DFT results

| Formula | Symmetry | Theory | Remark | Formation energy referenced to the C2/m phases of PdSnS4 and PtSnS4 [meV/atom] |
|---|---|---|---|---|
| Sn2PtPdS8 | #2 | LDA | doubtful: it includes the strain energy of another functional's geometry | 0.193 |